HSE06 predicts that a complex of a Si-on-N antisite defect and a Si-on-N antisite defect (Si(N)–Si(N)) in β-Si3N4 (in its lowest form at each charge) (remark: the pair may not be bound; not checked against measurements) has a change in charged-state formation energy at E_F = VBM, q = +2, hydrostatic ΔV/V = -1.5% of 781 meV, a change in charged-state formation energy at E_F = VBM, q = +2, hydrostatic ΔV/V = +1.5% of -773 meV, a ΔE_form (-2% biaxial strain, (001) plane, q = +2, E_F at VBM) of 2606 meV, a ΔE_form (+2% biaxial strain, (001) plane, q = +2, E_F at VBM) of -2730 meV, a formation enthalpy change of the defect in charge state +2 with uniaxial loading along [100] to -1% strain, preferred orientation, Fermi energy at the valence-band edge of 380 meV and a formation enthalpy change of the defect in charge state +2 with uniaxial loading along [100] to +1% strain, preferred orientation, Fermi energy at the valence-band edge of -393 meV. HSE06 gives a complex of a missing O atom and Ga replacing Zr (V(O)–Ga(Zr)) in monoclinic ZrO2 (in its lowest form at each charge) (remark: not checked against measurements) a change in charged-state formation energy at E_F = VBM, q = +1, hydrostatic ΔV/V = -1.5% of -73 meV, a change in charged-state formation energy at E_F = VBM, q = +1, hydrostatic ΔV/V = +1.5% of 55 meV, a ΔE_form (-2% biaxial strain, (001) plane, q = +1, E_F at VBM) of -372 meV, a ΔE_form (+2% biaxial strain, (001) plane, q = +1, E_F at VBM) of 142 meV, a formation energy change ΔE_form at the VBM for defect charge +1 (uniaxial stress ∥ [100], -1% strain) of -43 meV and a formation energy change ΔE_form at the VBM for defect charge +1 (uniaxial stress ∥ [100], +1% strain) of 42 meV. HSE06 predicts that Mg on Hf's site next to a vacancy of O in HfZrO4 in Pc (an ordered alloy, in its lowest form at each charge) (remark: not checked against measurements) has a change in charged-state formation energy at E_F = VBM, q = -2, hydrostatic ΔV/V = -1.5% of -20 meV, a change in charged-state formation energy at E_F = VBM, q = -2, hydrostatic ΔV/V = +1.5% of 18 meV, a ΔE_form (-2% biaxial strain, (001) plane, q = -2, E_F at VBM) of -93 meV, a ΔE_form (+2% biaxial strain, (001) plane, q = -2, E_F at VBM) of 7 meV, a formation energy change ΔE_form at the VBM for defect charge -2 (uniaxial stress ∥ [100], -1% strain) of -53 meV and a formation energy change ΔE_form at the VBM for defect charge -2 (uniaxial stress ∥ [100], +1% strain) of 43 meV. HSE06 gives a complex of a substitutional Se impurity and a substitutional Bi impurity (Se(Si)–Bi(Si)) in c-Si (in its lowest form at each charge) a ΔE_f (q = 0) at a hydrostatic volume change ΔV/V_0 = -1.5% of 158 meV, a ΔE_f (q = 0) at a hydrostatic volume change ΔV/V_0 = +1.5% of -158 meV, a change in defect formation energy at -2% biaxial strain in the (001) plane, most favorable orientation, charge state 0 of 186 meV, a change in defect formation energy at +2% biaxial strain in the (001) plane, most favorable orientation, charge state 0 of -345 meV, an E_form(ε = -1%) − E_form(ε = 0), uniaxial σ ∥ [110], q = 0, lowest-energy orientation of 25 meV and an E_form(ε = +1%) − E_form(ε = 0), uniaxial σ ∥ [110], q = 0, lowest-energy orientation of -94 meV. HSE06 gives a complex of the H interstitial and a substitutional Mg impurity (H(i)–Mg(C)) in C in No. 227 (in its lowest form at each charge) a ΔE_f (q = 0) at a hydrostatic volume change ΔV/V_0 = -1.5% of 560 meV, a ΔE_f (q = 0) at a hydrostatic volume change ΔV/V_0 = +1.5% of -554 meV, a change in defect formation energy at -2% biaxial strain in the (001) plane, most favorable orientation, charge state 0 of 1158 meV, a change in defect formation energy at +2% biaxial strain in the (001) plane, most favorable orientation, charge state 0 of -1405 meV, an E_form(ε = -1%) − E_form(ε = 0), uniaxial σ ∥ [110], q = 0, lowest-energy orientation of 223 meV and an E_form(ε = +1%) − E_form(ε = 0), uniaxial σ ∥ [110], q = 0, lowest-energy orientation of -400 meV. HSE06 gives a complex of the H interstitial and a N-on-O antisite defect (H(i)–N(O)) in sinoite (Si2N2O) (in its lowest form at each charge) (remark: the supercell may bias an open shell's anisotropy; not checked against measurements) a change in charged-state formation energy at E_F = VBM, q = +1, hydrostatic ΔV/V = -1.5% of -16 meV, a change in charged-state formation energy at E_F = VBM, q = +1, hydrostatic ΔV/V = +1.5% of 2 meV, a ΔE_form (-2% biaxial strain, (001) plane, q = +1, E_F at VBM) of -91 meV and a formation energy change ΔE_form at the VBM for defect charge +1 (uniaxial stress ∥ [100], -1% strain) of -14 meV. HSE06 gives a complex of Ge replacing Al and Ca replacing Al (Ge(Al)–Ca(Al)) in corundum (Al2O3) (in its lowest form at each charge) (remark: the supercell may bias an open shell's anisotropy; not checked against measurements) a change in charged-state formation energy at E_F = VBM, q = +2, hydrostatic ΔV/V = -1.5% of 363 meV, a change in charged-state formation energy at E_F = VBM, q = +2, hydrostatic ΔV/V = +1.5% of -360 meV, a ΔE_form (-2% biaxial strain, (001) plane, q = +2, E_F at VBM) of 870 meV, a ΔE_form (+2% biaxial strain, (001) plane, q = +2, E_F at VBM) of -449 meV, a formation enthalpy change of the defect in charge state +2 with uniaxial loading along [100] to -1% strain, preferred orientation, Fermi energy at the valence-band edge of 119 meV and a formation enthalpy change of the defect in charge state +2 with uniaxial loading along [100] to +1% strain, preferred orientation, Fermi energy at the valence-band edge of -98 meV. HSE06 predicts that a complex of the H interstitial and Zr replacing Si (H(i)–Zr(Si)) in quartz (SiO2) in No. 154 (in its lowest form at each charge) (remark: not checked against measurements) has a change in charged-state formation energy at E_F = VBM, q = -1, hydrostatic ΔV/V = -1.5% of 92 meV, a change in charged-state formation energy at E_F = VBM, q = -1, hydrostatic ΔV/V = +1.5% of -87 meV, a ΔE_form (-2% biaxial strain, (001) plane, q = -1, E_F at VBM) of 205 meV, a ΔE_form (+2% biaxial strain, (001) plane, q = -1, E_F at VBM) of -173 meV, a formation enthalpy change of the defect in charge state -1 with uniaxial loading along [100] to -1% strain, preferred orientation, Fermi energy at the valence-band edge of 9 meV and a formation enthalpy change of the defect in charge state -1 with uniaxial loading along [100] to +1% strain, preferred orientation, Fermi energy at the valence-band edge of -88 meV. HSE06 predicts that a complex of a native N interstitial and Sn replacing Ga (N(i)–Sn(Ga)) in wurtzite GaN (in its lowest form at each charge) (remark: the pair may not be bound; not checked against measurements) has a change in charged-state formation energy at E_F = VBM, q = +1, hydrostatic ΔV/V = -1.5% of 352 meV, a change in charged-state formation energy at E_F = VBM, q = +1, hydrostatic ΔV/V = +1.5% of -340 meV, a ΔE_form (-2% biaxial strain, (001) plane, q = +1, E_F at VBM) of 892 meV, a ΔE_form (+2% biaxial strain, (001) plane, q = +1, E_F at VBM) of -715 meV, a formation enthalpy change of the defect in charge state +1 with uniaxial loading along [100] to -1% strain, preferred orientation, Fermi energy at the valence-band edge of 114 meV and a formation enthalpy change of the defect in charge state +1 with uniaxial loading along [100] to +1% strain, preferred orientation, Fermi energy at the valence-band edge of -180 meV. HSE06 gives Al on Ge's site next to Al on Ge's site in rutile GeO2 in P42/mnm (in its lowest form at each charge) (remark: the supercell may bias an open shell's anisotropy; not checked against measurements) a ΔE_f (q = 0) at a hydrostatic volume change ΔV/V_0 = -1.5% of 19 meV, a ΔE_f (q = 0) at a hydrostatic volume change ΔV/V_0 = +1.5% of -24 meV, a ΔE_form (-2% biaxial strain, (001) plane, q = 0) of 42 meV, a ΔE_form (+2% biaxial strain, (001) plane, q = 0) of -38 meV, a formation energy relative to the unstrained crystal at -1% strain under [100] uniaxial stress, defect charge 0 of 5 meV and a formation energy relative to the unstrained crystal at +1% strain under [100] uniaxial stress, defect charge 0 of -6 meV. HSE06 predicts that Mg on Si's site next to a vacancy of C in 4H-SiC in P63mc (in its lowest form at each charge) (remark: not checked against measurements) has a ΔE_f (q = 0) at a hydrostatic volume change ΔV/V_0 = -1.5% of 86 meV, a ΔE_f (q = 0) at a hydrostatic volume change ΔV/V_0 = +1.5% of -96 meV, a ΔE_form (-2% biaxial strain, (001) plane, q = 0) of 166 meV, a ΔE_form (+2% biaxial strain, (001) plane, q = 0) of -292 meV, an E_form(ε = -1%) − E_form(ε = 0), uniaxial σ ∥ [100], q = 0, lowest-energy orientation of 34 meV and an E_form(ε = +1%) − E_form(ε = 0), uniaxial σ ∥ [100], q = 0, lowest-energy orientation of -68 meV. HSE06 gives a complex of Ta replacing Hf and Sr replacing Hf (Ta(Hf)–Sr(Hf)) in monoclinic HfO2 in No. 14 (in its lowest form at each charge) (remark: not checked against measurements) a change in charged-state formation energy at E_F = VBM, q = -1, hydrostatic ΔV/V = -1.5% of 188 meV, a change in charged-state formation energy at E_F = VBM, q = -1, hydrostatic ΔV/V = +1.5% of -190 meV, a ΔE_form (-2% biaxial strain, (001) plane, q = -1, E_F at VBM) of 429 meV, a ΔE_form (+2% biaxial strain, (001) plane, q = -1, E_F at VBM) of -432 meV, a formation energy change ΔE_form at the VBM for defect charge -1 (uniaxial stress ∥ [100], -1% strain) of 101 meV and a formation energy change ΔE_form at the VBM for defect charge -1 (uniaxial stress ∥ [100], +1% strain) of -108 meV. HSE06 predicts that a complex of S replacing N and C replacing N (S(N)–C(N)) in wurtzite AlN in No. 186 (in its lowest form at each charge) (remark: the pair may not be bound; not checked against measurements) has a change in charged-state formation energy at E_F = VBM, q = +2, hydrostatic ΔV/V = -1.5% of 272 meV, a change in charged-state formation energy at E_F = VBM, q = +2, hydrostatic ΔV/V = +1.5% of -278 meV, a ΔE_form (-2% biaxial strain, (001) plane, q = +2, E_F at VBM) of 449 meV, a ΔE_form (+2% biaxial strain, (001) plane, q = +2, E_F at VBM) of -448 meV, a formation enthalpy change of the defect in charge state +2 with uniaxial loading along [100] to -1% strain, preferred orientation, Fermi energy at the valence-band edge of 58 meV and a formation enthalpy change of the defect in charge state +2 with uniaxial loading along [100] to +1% strain, preferred orientation, Fermi energy at the valence-band edge of -95 meV. GGA-PBEsol gives a substitutional S impurity (S(Ta)) in bcc Ta (remark: this method missed its lab check) a ΔE_f at a hydrostatic volume change ΔV/V_0 = -1.5% of -42 meV, a ΔE_f at a hydrostatic volume change ΔV/V_0 = +1.5% of 22 meV, a change in defect formation energy at -1% strain under uniaxial stress along [100], most favorable orientation of -16 meV and a change in defect formation energy at +1% strain under uniaxial stress along [100], most favorable orientation of -8 meV. HSE06 predicts that a complex of Ti replacing In and N replacing O (Ti(In)–N(O)) in bixbyite In2O3 in No. 206 (in its lowest form at each charge) (remark: the supercell may bias an open shell's anisotropy; not checked against measurements) has a change in charged-state formation energy at E_F = VBM, q = +3, hydrostatic ΔV/V = -1.5% of 56 meV, a change in charged-state formation energy at E_F = VBM, q = +3, hydrostatic ΔV/V = +1.5% of -62 meV, a strain-induced change in formation energy of the defect in charge state +3 with the Fermi level at the valence band maximum, most favourable orientation, (001) biaxial strain of -2% of 24 meV, a strain-induced change in formation energy of the defect in charge state +3 with the Fermi level at the valence band maximum, most favourable orientation, (001) biaxial strain of +2% of -97 meV, a formation enthalpy change of the defect in charge state +3 with uniaxial loading along [110] to -1% strain, preferred orientation, Fermi energy at the valence-band edge of -8 meV and a formation enthalpy change of the defect in charge state +3 with uniaxial loading along [110] to +1% strain, preferred orientation, Fermi energy at the valence-band edge of -28 meV. HSE06 predicts that Tc on Ge's site in diamond-cubic Ge in Fd-3m (in its lowest form at each charge) has a change in charged-state formation energy at E_F = VBM, q = -1, hydrostatic ΔV/V = -1.5% of -9 meV, a change in charged-state formation energy at E_F = VBM, q = -1, hydrostatic ΔV/V = +1.5% of 9 meV, a strain-induced change in formation energy of the defect in charge state -1 with the Fermi level at the valence band maximum, most favourable orientation, (001) biaxial strain of -2% of -128 meV, a strain-induced change in formation energy of the defect in charge state -1 with the Fermi level at the valence band maximum, most favourable orientation, (001) biaxial strain of +2% of -170 meV, a formation enthalpy change of the defect in charge state -1 with uniaxial loading along [110] to -1% strain, preferred orientation, Fermi energy at the valence-band edge of -73 meV and a formation enthalpy change of the defect in charge state -1 with uniaxial loading along [110] to +1% strain, preferred orientation, Fermi energy at the valence-band edge of -41 meV. HSE06 predicts that N on As's site next to a vacancy of Ga in zinc-blende GaAs in F-43m (in its lowest form at each charge) (remark: the spin is unsure) has a change in charged-state formation energy at E_F = VBM, q = -1, hydrostatic ΔV/V = -1.5% of -220 meV, a change in charged-state formation energy at E_F = VBM, q = -1, hydrostatic ΔV/V = +1.5% of 193 meV, a strain-induced change in formation energy of the defect in charge state -1 with the Fermi level at the valence band maximum, most favourable orientation, (001) biaxial strain of -2% of -483 meV, a strain-induced change in formation energy of the defect in charge state -1 with the Fermi level at the valence band maximum, most favourable orientation, (001) biaxial strain of +2% of 95 meV, a formation enthalpy change of the defect in charge state -1 with uniaxial loading along [110] to -1% strain, preferred orientation, Fermi energy at the valence-band edge of -202 meV and a formation enthalpy change of the defect in charge state -1 with uniaxial loading along [110] to +1% strain, preferred orientation, Fermi energy at the valence-band edge of -15 meV. HSE06 predicts that Cu on Zn's site next to N on O's site in wurtzite ZnO in P63mc (in its lowest form at each charge) (remark: not checked against measurements) has a ΔE_f (q = 0) at a hydrostatic volume change ΔV/V_0 = -1.5% of 1 meV, a ΔE_f (q = 0) at a hydrostatic volume change ΔV/V_0 = +1.5% of -4 meV, a ΔE_form (-2% biaxial strain, (001) plane, q = 0) of 13 meV, a ΔE_form (+2% biaxial strain, (001) plane, q = 0) of -29 meV, an E_form(ε = -1%) − E_form(ε = 0), uniaxial σ ∥ [100], q = 0, lowest-energy orientation of -22 meV and an E_form(ε = +1%) − E_form(ε = 0), uniaxial σ ∥ [100], q = 0, lowest-energy orientation of -27 meV. HSE06 gives Ge on Zn's site in ZnTe in F-43m (in its lowest form at each charge) (remark: not checked against measurements) a change in charged-state formation energy at E_F = VBM, q = +1, hydrostatic ΔV/V = -1.5% of 64 meV, a change in charged-state formation energy at E_F = VBM, q = +1, hydrostatic ΔV/V = +1.5% of -62 meV, a ΔE_form (-2% biaxial strain, (001) plane, q = +1, E_F at VBM) of 133 meV, a ΔE_form (+2% biaxial strain, (001) plane, q = +1, E_F at VBM) of 16 meV, a formation energy change ΔE_form at the VBM for defect charge +1 (uniaxial stress ∥ [110], -1% strain) of 66 meV and a formation energy change ΔE_form at the VBM for defect charge +1 (uniaxial stress ∥ [110], +1% strain) of 4 meV. GGA-PBEsol gives S replacing Ti (S(Ti)) in rock-salt TiN in No. 225 (remark: not checked against measurements) a ΔE_f at a hydrostatic volume change ΔV/V_0 = -1.5% of 61 meV, a ΔE_f at a hydrostatic volume change ΔV/V_0 = +1.5% of -75 meV, an E_f(ε) − E_f(0) for biaxial strain ε = -2% in the (001) plane of 90 meV, an E_f(ε) − E_f(0) for biaxial strain ε = +2% in the (001) plane of -197 meV, a change in defect formation energy at -1% strain under uniaxial stress along [100] of 26 meV and a change in defect formation energy at +1% strain under uniaxial stress along [100] of -35 meV. HSE06 gives a complex of a missing O atom and S replacing O (V(O)–S(O)) in monoclinic Ga2O3 (in its lowest form at each charge) (remark: not checked against measurements) a change in charged-state formation energy at E_F = VBM, q = +2, hydrostatic ΔV/V = -1.5% of 262 meV, a change in charged-state formation energy at E_F = VBM, q = +2, hydrostatic ΔV/V = +1.5% of -264 meV, a ΔE_form (-2% biaxial strain, (001) plane, q = +2, E_F at VBM) of 274 meV, a ΔE_form (+2% biaxial strain, (001) plane, q = +2, E_F at VBM) of -161 meV, a formation energy change ΔE_form at the VBM for defect charge +2 (uniaxial stress ∥ [100], -1% strain) of -17 meV and a formation energy change ΔE_form at the VBM for defect charge +2 (uniaxial stress ∥ [100], +1% strain) of 15 meV. HSE06 gives a complex of the H interstitial and Li replacing Be (H(i)–Li(Be)) in wurtzite BeO in No. 186 (in its lowest form at each charge) (remark: the pair may not be bound; not checked against measurements) a change in charged-state formation energy at E_F = VBM, q = -2, hydrostatic ΔV/V = -1.5% of 273 meV, a change in charged-state formation energy at E_F = VBM, q = -2, hydrostatic ΔV/V = +1.5% of -270 meV, a ΔE_form (-2% biaxial strain, (001) plane, q = -2, E_F at VBM) of 542 meV, a ΔE_form (+2% biaxial strain, (001) plane, q = -2, E_F at VBM) of -807 meV, a formation enthalpy change of the defect in charge state -2 with uniaxial loading along [100] to -1% strain, preferred orientation, Fermi energy at the valence-band edge of 112 meV and a formation enthalpy change of the defect in charge state -2 with uniaxial loading along [100] to +1% strain, preferred orientation, Fermi energy at the valence-band edge of -158 meV. HSE06 predicts that a complex of N replacing O and Al replacing La (N(O)–Al(La)) in hexagonal La2O3 (in its lowest form at each charge) (remark: the supercell may bias an open shell's anisotropy; not checked against measurements) has a change in charged-state formation energy at E_F = VBM, q = +4, hydrostatic ΔV/V = -1.5% of 115 meV, a change in charged-state formation energy at E_F = VBM, q = +4, hydrostatic ΔV/V = +1.5% of -132 meV, a ΔE_form (-2% biaxial strain, (001) plane, q = +4, E_F at VBM) of 291 meV, a ΔE_form (+2% biaxial strain, (001) plane, q = +4, E_F at VBM) of -10 meV, a formation enthalpy change of the defect in charge state +4 with uniaxial loading along [100] to -1% strain, preferred orientation, Fermi energy at the valence-band edge of 122 meV and a formation enthalpy change of the defect in charge state +4 with uniaxial loading along [100] to +1% strain, preferred orientation, Fermi energy at the valence-band edge of 11 meV. HSE06 predicts that a complex of Sr replacing La and Sr replacing La (Sr(La)–Sr(La)) in rhombohedral LaAlO3 (in its lowest form at each charge) (remark: rough, as the host's stress is far from linear; the pair may not be bound; not checked against measurements) has a change in charged-state formation energy at E_F = VBM, q = -2, hydrostatic ΔV/V = -1.5% of 19 meV, a change in charged-state formation energy at E_F = VBM, q = -2, hydrostatic ΔV/V = +1.5% of -24 meV, a ΔE_form (+2% biaxial strain, (001) plane, q = -2, E_F at VBM) of -174 meV, a formation enthalpy change of the defect in charge state -2 with uniaxial loading along [100] to -1% strain, preferred orientation, Fermi energy at the valence-band edge of -162 meV and a formation enthalpy change of the defect in charge state -2 with uniaxial loading along [100] to +1% strain, preferred orientation, Fermi energy at the valence-band edge of -65 meV.